Crystal  Space group  Case  Method  Remark  Result
yttrium monoselenide (YSe)  R3m, rhombohedral  -  r2SCAN  -  D_calc 5.76 g/cm^3; signed distance to the hull of all other phases (positive above) 9 meV per atom; cohesive energy 5.33 eV per atom; DOS at EF 0.21 per eV per atom
silicon(IV) selenide (SiSe2)  Pna21, orthorhombic  (001) surface  r2SCAN  -  surface energy 0.22 J m-2
VMgO2  R-3m, rhombohedral  -  r²SCAN+U  -  maximum local magnetic moment 2.18 Bohr magnetons; saturation magnetic polarisation Js 0.00 T; magnetic energy difference ΔE = E_other − EFM (lowest-energy other order) -257 meV per magnetic atom
ThCoH2  Cmcm  -  r2SCAN  -  D_calc 9.47 g/cm^3; signed distance to the hull of all other phases (positive above) 39 meV per atom; cohesive energy 4.21 eV per atom; DOS at EF 0.17 per eV per atom
Cu3RhCa2(10-11) surface  R-3m, rhombohedral  -  BEEF-vdW, on RPBE's structures  -  ΔE_ads of H* (DFT, BEEF-vdW) -0.38 eV; BEEF-vdW adsorption energy of CO -1.65 eV; BEEF-vdW adsorption energy difference E_ads(H) − E_ads(CO) 1.27 eV
Sn2NaI5  Cmcm, orthorhombic  -  DD-RSH-CAM with spin-orbit coupling  -  theoretical Eg^dir − Eg (DD-RSH-CAM) 0.00 eV
hafnium zirconate (HfZrO4)  P-4m2, tetragonal  -  r²SCAN+rVV10  -  shear modulus of elasticity 74 GPa; E 198 GPa
trimagnesium diphosphide (Mg3P2)  P42/nmc, tetragonal  -  r2SCAN  -  bulk modulus B0 61 GPa
magnesium aluminum oxide (MgAl2O4)  P21/m, monoclinic  -  HSE06  -  theoretical smallest direct gap 6.08 eV
Pt12Si5  P4/n  -  r2SCAN  -  cell volume per atom 14.8 Å³ per atom
In6Mg3Te8  P-3m1, trigonal  -  r²SCAN+rVV10  -  theoretical band gap 0.00 eV
GeSiS3  P21/c, monoclinic  -  r2SCAN  -  bulk modulus B0 11 GPa
sarcopside Fe3(PO4)2  P21/c  -  r²SCAN+U  -  bulk modulus B0 98 GPa
CuIr8O18  P2/m  -  r2SCAN  -  ΔEf -0.87 eV per atom
ZrY2C2(10-14) surface  P-3m1, trigonal  -  r²SCAN+rVV10  -  surface energy 1.88 J m-2
Zn32SiTe31  P-4m2, tetragonal  -  r2SCAN  -  D_calc 5.56 g/cm^3; signed distance to the hull of all other phases (positive above) 36 meV per atom; cohesive energy 2.42 eV per atom; DOS at EF 0.08 per eV per atom
Bi3GaZn2K2  Cmcm, orthorhombic  -  r²SCAN+rVV10  -  D_calc 5.08 g/cm^3; cohesive energy 2.13 eV per atom; DOS at EF 0.015 per eV per atom
PdPtSb2Se2  Pca21  (100) surface  r²SCAN+rVV10  -  E_vac − EF 4.77 eV
GaSc2Te(100) surface  P21/m, monoclinic  -  r2SCAN  -  surface energy 0.73 J m-2
Sr2BiScO6  P21/c  -  HSE06  -  theoretical smallest direct gap 3.97 eV; D_calc 6.37 g/cm^3; signed distance to the hull of all other phases (positive above) -50 meV per atom
SnPbI6  P-3m1, trigonal  -  r²SCAN+rVV10  -  ΔEf -0.51 eV per atom
BeCuTe2  P-4m2, tetragonal  -  optB86b-vdW  -  magnetic moment 0.00 μB per atom
MoLi3NaO5(010) surface  P-1, triclinic  -  r²SCAN+U  may be polar  surface energy 0.90 J m-2
Ta2TiC2(01-15) surface  R-3m, rhombohedral  -  r2SCAN  -  surface energy 2.37 J m-2
Be17Zr2(0001) surface  R-3m, rhombohedral  -  r²SCAN+rVV10  -  surface energy 2.77 J m-2
AgBa2Li2AsTe2  P63/mmc, hexagonal  -  r²SCAN+rVV10  -  bulk modulus B0 38 GPa
ZrScC(100) surface  F-43m, cubic  -  r2SCAN  -  E_vac − EF 3.08 eV
CeB2  P6/mmm, hexagonal  -  r2SCAN  -  D_calc 7.25 g/cm^3; signed distance to the hull of all other phases (positive above) 22 meV per atom; cohesive energy 5.98 eV per atom; DOS at EF 0.61 per eV per atom
LaPd6ThSe4S4  P2/m  (12-1) surface  RPBE  -  E_ads of CO (RPBE) -0.90 eV
PdZnF6  R-3, rhombohedral  -  HSE06  -  theoretical band gap 3.92 eV
AlInCl4  P212121, orthorhombic  -  r2SCAN  -  bulk modulus B0 11 GPa
Ru3Pr2Ge5(001) surface  P4/mnc, tetragonal  -  PBEsol  -  surface energy 1.47 J m-2